At the derived from a calculation of effective masses (r2SCAN on HSE06+D3's structure, without spin-orbit coupling) level, rhombohedral bismuth triiodide [#148] shows a max(me*, mh*)/min(me*, mh*) from r2SCAN mean effective masses of 1.98.
According to derived from a calculation of effective masses (r2SCAN on HSE06's structure, without spin-orbit coupling), ZnLuKSe3 [#63] has a max(me*, mh*)/min(me*, mh*) from r2SCAN mean effective masses of 1.49.
According to derived from a calculation of effective masses (r2SCAN on HSE06+D3's structure, without spin-orbit coupling), AlBr3 [R-3] has a max(me*, mh*)/min(me*, mh*) from r2SCAN mean effective masses of 2.37.
At the derived from a calculation of effective masses (r2SCAN on HSE06's structure, without spin-orbit coupling) level, double perovskite WCdBa2O6 shows a max(me*, mh*)/min(me*, mh*) from r2SCAN mean effective masses of 2.23.